monoclinic In3Al3Sb3PAs2 in Cm by MACE-MPA-0+D3(BJ) (machine-learned potential) => cell volume per atom 27.7 Å³/atom